According to r²SCAN, the (001) surface plane of orthorhombic Bi31CrO32Se16 (Cmm2) (another cut) (remark: may be polar) has a surface formation energy of 1.14 J m-2.